Calculated properties

compound, case, functional, remark, result
"dissociation of adsorbed SiHCl3 into adsorbed SiHCl2 and Cl on O-covered, Si-terminated tetragonal MoSi2(112) (12.1 O nm⁻²)", surface cell area 1.24 nm², RPBE//rev-vdW-DF2, "the surface itself rearranges; the layer has a lower arrangement that the search missed; may include a further rebuilding of the surface; the barrier may be too low, as DFT didn't follow the whole path", activation energy of the reverse reaction from the separately adsorbed products 1.22 eV
the reaction Ti(N(CH3)2)4* → Ti(N(CH3)2)3* + N(CH3)2* on Si-terminated C54-TiSi2(111) precovered with 8.8 Si per nm², 1.82 nm² cell, rev-vdW-DF2, "this method missed its lab check on clean surfaces' barriers; the surface itself rearranges; the barrier may be far too high, as the path may not begin at the reactant's lowest pose; the search may have missed a lower arrangement of the layer", activation energy of the reverse reaction from the separately adsorbed products 1.19 eV
CH3CH2OH* → CH3CHOH* + H* on Ru(0001) precovered with 9.8 CO/nm², surface cell area 1.02 nm², rev-vdW-DF2, "this method missed its lab check on clean surfaces' barriers; includes a transfer of charge that depends on the cell, and is probably overstated; the barrier may be too high, as the path starts above the reactants' lowest state", activation energy of the reverse reaction from the separately adsorbed products 1.10 eV
the reaction Co(acac)3* → Co(acac)2* + acac* on Si-terminated CoSi2(111) precovered with 4.0 Si per nm², "1.49 nm² cell, acac: acetylacetonate", r2SCAN+rVV10//rev-vdW-DF2, the same calculation in rev-vdW-DF2 missed its lab check on clean surfaces' barriers; the surface itself rearranges; DFT didn't follow the whole path, activation energy of the reverse reaction from the separately adsorbed products 1.73 eV
the reaction Si3H8* → SiH3SiH2SiH2* + H* on Ni/Si-terminated NiSi(111) precovered with 2.6 PF3 per nm², 1.16 nm² cell, optB88-vdW//rev-vdW-DF2, the same calculation in rev-vdW-DF2 missed its lab check on clean surfaces' barriers, "activation energy of the reverse reaction from the separately adsorbed products 1.58 eV; change in transition-state energy from the clean surface, with both energies relative to the gas 0.24 eV"
reaction Si3H8* → SiH3SiH2* + SiH3* on Si-terminated PtSi(011) (axes b < a < c) precovered with 5.1 F per nm², surface cell area 1.58 nm², rev-vdW-DF2, "this method missed its lab check on clean surfaces' barriers; the barrier may be too high, as the path starts above the reactants' lowest state; the surface itself rearranges; the layer rearranges into a higher form than its reference, and a lower one may exist", activation energy of the reverse reaction from the separately adsorbed products 3.80 eV; ETS relative to the gas-phase reactant 2.93 eV
reaction Si3H8* → SiH3SiH2* + SiH3* on the Co/Si termination of CoSi(100) precovered by iPr-amd at 1.3 per nm², "1.56 nm² cell, iPr-amd: N,N'-diisopropylacetamidinate", optB88-vdW//rev-vdW-DF2, the same calculation in rev-vdW-DF2 missed its lab check on clean surfaces' barriers, activation energy of the reverse reaction from the separately adsorbed products 1.10 eV; ETS relative to the gas-phase reactant -2.57 eV
N2O* → N2* + O* on acac-precovered Mo(110) (2.3 acac/nm²), "1.75 nm² cell, acac: acetylacetonate", r2SCAN+rVV10//rev-vdW-DF2, "the same calculation in rev-vdW-DF2 missed its lab check on clean surfaces' barriers; the layer rearranges into a higher form than its reference, and a lower one may exist; the layer has a lower arrangement that the search missed", activation energy of the reverse reaction from the separately adsorbed products 3.39 eV
N2O* → N2* + O* on Ir(111) precovered with 7.8 CO/nm², surface cell area 1.03 nm², rev-vdW-DF2, this method missed its lab check on clean surfaces' barriers, "activation energy of the reverse reaction from the separately adsorbed products 2.05 eV; ETS relative to the gas-phase reactant -0.17 eV; change in transition-state energy from the clean surface, with both energies relative to the gas 0.36 eV"
reaction SiH4* + Cl* → SiH3* + HCl* on Ru/Si-terminated CsCl-type RuSi(110) precovered with 7.2 Cl per nm², surface cell area 0.97 nm², rev-vdW-DF2, "this method missed its lab check on clean surfaces' barriers; an adsorbed state may be short-lived; the surface itself rearranges; the layer rearranges into a higher form than its reference, and a lower one may exist", activation energy of the reverse reaction from the separately adsorbed products 0.61 eV
dissociative step C2H4* → 2 CH2* on the Si-terminated NiSi2(111) slab precovered to 15.6 Si nm⁻², surface cell area 1.15 nm², RPBE//rev-vdW-DF2, "the surface itself rearranges; an adsorbed state may be short-lived; the products may have a lower form, or attract", activation energy of the reverse reaction from the separately adsorbed products 1.46 eV
CH3CH2I* → CH3CHI* + H* on Rh(111) precovered with 9.9 F/nm², surface cell area 1.01 nm², RPBE//rev-vdW-DF2, an adsorbed state may be short-lived, activation energy of the reverse reaction from the separately adsorbed products 0.45 eV
the reaction C2H2* → CHC* + H* on Al/Rh-terminated RhAl(110) precovered with 15.8 Al per nm², 1.01 nm² cell, optB88-vdW//rev-vdW-DF2, the same calculation in rev-vdW-DF2 missed its lab check on clean surfaces' barriers; the surface itself rearranges; an adsorbed state may be short-lived, activation energy of the reverse reaction from the separately adsorbed products 1.11 eV
bond scission in CH3C(CH2)(CH3)N* yielding CH3C(CH2)CH3* + N* on Si-terminated Mo3Si(110) after adsorption of an additional 14.8 Si atoms nm⁻², surface cell area 1.35 nm², RPBE//rev-vdW-DF2, "the surface itself rearranges; the layer rearranges into a higher form than its reference, and a lower one may exist; an adsorbed state may be short-lived; the layer rearranges into a lower form than its reference; the layer has a lower arrangement that the search missed; the barrier may be too low, as DFT didn't follow the whole path", activation energy of the reverse reaction from the separately adsorbed products 0.93 eV
SiH3Cl* → SiH3* + Cl* over Si-terminated TaSi2(10-12) in the presence of 3.9 N(CH3)2 per nm², surface cell area 1.53 nm², optB88-vdW//rev-vdW-DF2, "the same calculation in rev-vdW-DF2 missed its lab check on clean surfaces' barriers; the surface itself rearranges; the layer rearranges into a higher form than its reference, and a lower one may exist", activation energy of the reverse reaction from the separately adsorbed products 1.36 eV
SiHCl3* → SiHCl2* + Cl* on the Ni-terminated (100) surface of δ-Ni2Si (b < a < c setting) with 2.9 PF3/nm² preadsorbed, surface cell area 1.05 nm², RPBE//rev-vdW-DF2, "the layer rearranges into a higher form than its reference, and a lower one may exist", "activation energy of the reverse reaction from the separately adsorbed products 1.12 eV; ETS relative to the gas-phase reactant 0.69 eV; change in transition-state energy from the clean surface, with both energies relative to the gas 1.01 eV"